crystal; symmetry; theory; formation energy per atom [eV/atom]; observed
RhNaKH5; Ama2; DFT (r2SCAN); -0.36; -
Mg4Na3RbF12; Pmn21; DFT (r2SCAN); -3.49; -
mixed-valence perovskite AuCsBr3; -; r²SCAN+rVV10; -1.03; -
Cu3Zr5Te12; P-3m1; DFT-PBEsol; -0.66; -
Ti2ZnCaO6; R3; DFT (r2SCAN); -3.00; -
Mn3MgN; Pm-3m; DFT (r2SCAN); -0.28; -
Ni4MgCe; F-43m; DFT (r2SCAN); -0.33; -
cubic EuCl2; -; r²SCAN+rVV10; -2.81; EuCl2 (Pnma): formation enthalpy -195.8 kcal/mol (298 K, solution calorimetry)
BeSbAs; Pna21; DFT (r2SCAN); -0.06; -
Hg2SrNa; Fm-3m; DFT-PBEsol; -0.39; -
PbLuCuS3; Cmcm; hybrid DFT (HSE06); -1.22; -
TlCa2SbTe4; Cmmm; rev-vdW-DF2; -0.94; -
MnF3; C2/c; r²SCAN+U; -2.77; formation enthalpy -1071.1 kJ/mol (298 K)
Al2Li; P4/nmm; DFT-PBEsol; 0.01; -
TiLaN2; P4/nmm; DFT-PBEsol; -1.59; -
Ca2Rb2TeO6; C2/m; DFT (r2SCAN); -2.19; -
SnRuPa; F-43m; DFT (r2SCAN); -0.39; -
double perovskite InCs2SbCl6; -; r²SCAN+rVV10; -1.61; -
LuLa3; I4/mmm; DFT (r2SCAN); 0.04; -
PrNaCl4; P3; r²SCAN+rVV10; -2.56; -
Li2WO6Te; R3; r²SCAN+rVV10; -2.00; -
Ir2LiSb; Fm-3m; DFT (r2SCAN); -0.26; -
W2Ti; I4/mmm; DFT (r2SCAN); -0.03; -
GeIBr; F-43m; r²SCAN+rVV10; -0.42; -
NaBaBiTe; P21/m; r²SCAN+rVV10; -1.22; -
Lu3C4I2; C2/m; r²SCAN+rVV10; -0.73; -
ZrO(C4O4); P4/m; r²SCAN+rVV10; -1.39; -
HfZr2Sb3; Cmcm; DFT (r2SCAN); -0.76; -
TbKGeS4; P21; DFT (r2SCAN); -1.47; -
half-Heusler MgNiSb; F-43m; DFT-PBEsol; -0.42; -
Heusler GaPd2Li; -; DFT-PBEsol; -0.70; -
KNa2GaO3; Pnma; DFT (r2SCAN); -1.82; -